Computed values

We ran r²SCAN on the Y-In-Sn compound Y10In3Sn3 (P-62m, #189) and found that its Sn 5s orbital occupancy per atom is 1.3, its barycentre of the filled part of the Sn 5s band referenced to the Fermi energy is -7.44 eV, its Sn 5p orbital occupancy per atom is 3.2 and its barycentre of the filled part of the Sn 5p band referenced to the Fermi energy is -2.01 eV.

When PbBiVO5 (P-1) is calculated with r²SCAN, the Pb 6s orbital occupancy per atom is 1.9, the occupied Pb 6s band center relative to the valence band maximum is -5.15 eV, the Pb 6p orbital occupancy per atom is 0.8, the occupied Pb 6p band center relative to the valence band maximum is -3.14 eV, the Bi 6s orbital occupancy per atom is 1.7 and the occupied Bi 6s band center relative to the valence band maximum is -8.05 eV.

We ran r²SCAN on Rh6GeB3 (P21/m) and found that its Rh 4d orbital occupancy per atom is 8.2, its barycentre of the filled part of the Rh 4d band referenced to the Fermi energy is -2.94 eV, its Ge 4s orbital occupancy per atom is 1.4, its barycentre of the filled part of the Ge 4s band referenced to the Fermi energy is -9.60 eV, its Ge 4p orbital occupancy per atom is 2.6 and its barycentre of the filled part of the Ge 4p band referenced to the Fermi energy is -4.24 eV.

When CaMg3In7 (Cmcm) is calculated with r²SCAN, the In 5s orbital occupancy per atom is 1.4, the barycentre of the filled part of the In 5s band referenced to the Fermi energy is -5.15 eV, the In 5p orbital occupancy per atom is 2.3 and the barycentre of the filled part of the In 5p band referenced to the Fermi energy is -2.88 eV.

We ran r²SCAN on Pt7InAs2 (platinum indium arsenide) (I4/mmm, #139) and found that its As 4s orbital occupancy per atom is 1.6, its barycentre of the filled part of the As 4s band referenced to the Fermi energy is -12.70 eV, its As 4p orbital occupancy per atom is 3.4 and its barycentre of the filled part of the As 4p band referenced to the Fermi energy is -5.75 eV.

We ran r²SCAN on FeCoAlSi (iron cobalt aluminum silicide) (F-43m, #216) and found that its Fe 3d orbital occupancy per atom is 7.2, its barycentre of the filled part of the Fe 3d band referenced to the Fermi energy is -2.10 eV, its Co 3d orbital occupancy per atom is 8.1, its barycentre of the filled part of the Co 3d band referenced to the Fermi energy is -2.50 eV, its Al 3p orbital occupancy per atom is 2.3 and its barycentre of the filled part of the Al 3p band referenced to the Fermi energy is -5.43 eV.

When TlZnSO4Cl (P2_1/c, #14) is calculated with r²SCAN, the S 3p orbital occupancy per atom is 1.2, the occupied S 3p band center relative to the valence band maximum is -6.53 eV, the Cl 3p orbital occupancy per atom is 5.6, the occupied Cl 3p band center relative to the valence band maximum is -1.48 eV, the O 2p orbital occupancy per atom is 4.9 and the occupied O 2p band center relative to the valence band maximum is -3.30 eV.

We ran r²SCAN on the Sc-Pt-Au compound Sc4Pt3Au (R-3m, #166) and found that its Sc 3d orbital occupancy per atom is 1.8, its barycentre of the filled part of the Sc 3d band referenced to the Fermi energy is -2.93 eV, its Pt 5d orbital occupancy per atom is 9.0, its barycentre of the filled part of the Pt 5d band referenced to the Fermi energy is -3.78 eV, its Au 5d orbital occupancy per atom is 9.6 and its barycentre of the filled part of the Au 5d band referenced to the Fermi energy is -5.43 eV.

We ran r²SCAN+rVV10 on C15H9ClO2 (P-1, #2) and found that its Cl 3p orbital occupancy per atom is 5.1 and its occupied Cl 3p band center relative to the valence band maximum is -3.75 eV.

When the Sc-Ni-Sn compound Sc2Ni2Sn (Immm, #71) is calculated with r²SCAN, the Sn 5p orbital occupancy per atom is 3.4 and the barycentre of the filled part of the Sn 5p band referenced to the Fermi energy is -3.33 eV.

When Sc2Ru5B2Sb (P4/mbm) is calculated with r²SCAN, the Sc 3d orbital occupancy per atom is 1.7, the barycentre of the filled part of the Sc 3d band referenced to the Fermi energy is -2.09 eV, the Ru 4d orbital occupancy per atom is 7.4, the barycentre of the filled part of the Ru 4d band referenced to the Fermi energy is -2.36 eV, the B 2p orbital occupancy per atom is 2.4 and the barycentre of the filled part of the B 2p band referenced to the Fermi energy is -3.83 eV.

We ran r²SCAN+rVV10 on Cs2PaCl6 (cesium hexachloroprotactinate(IV)) (Fm-3m, #225) and found that its Cs 5p orbital occupancy per atom is 6.0, its occupied Cs 5p band center relative to the valence band maximum is -8.96 eV, its Pa 6d orbital occupancy per atom is 2.2, its Pa 5f orbital occupancy per atom is 1.8, its occupied Pa 5f band center relative to the valence band maximum is -1.68 eV and its Cl 3p orbital occupancy per atom is 5.4.

When the La-Pd-Ga compound LaPd4Ga6 (P-6m2, #187) is calculated with r²SCAN, the Ga 4s orbital occupancy per atom is 1.1, the barycentre of the filled part of the Ga 4s band referenced to the Fermi energy is -6.49 eV, the Ga 4p orbital occupancy per atom is 2.0 and the barycentre of the filled part of the Ga 4p band referenced to the Fermi energy is -3.63 eV.

When HfSe4Br2Cl4 (P-1, #2) is calculated with r²SCAN+rVV10, the Hf 5d orbital occupancy per atom is 2.4, the Se 4p orbital occupancy per atom is 3.7, the Br 4p orbital occupancy per atom is 5.4, the occupied Br 4p band center relative to the valence band maximum is -1.30 eV, the Cl 3p orbital occupancy per atom is 5.4 and the occupied Cl 3p band center relative to the valence band maximum is -1.63 eV.

We ran r²SCAN+rVV10 on AgTeCl (C2/m, #12) and found that its Ag 4d orbital occupancy per atom is 9.7, its barycentre of the filled part of the Ag 4d band referenced to the Fermi energy is -4.19 eV, its Te 5s orbital occupancy per atom is 1.9, its barycentre of the filled part of the Te 5s band referenced to the Fermi energy is -11.56 eV, its Te 5p orbital occupancy per atom is 4.0 and its barycentre of the filled part of the Te 5p band referenced to the Fermi energy is -3.18 eV.

When CsRb2Tl3F6 (cesium rubidium thallium fluoride) (C2/m, #12) is calculated with r²SCAN, the Cs 5p orbital occupancy per atom is 5.9, the occupied Cs 5p band center relative to the valence band maximum is -6.53 eV, the Rb 4p orbital occupancy per atom is 5.9, the occupied Rb 4p band center relative to the valence band maximum is -8.80 eV, the Tl 6s orbital occupancy per atom is 1.8 and the occupied Tl 6s band center relative to the valence band maximum is -2.63 eV.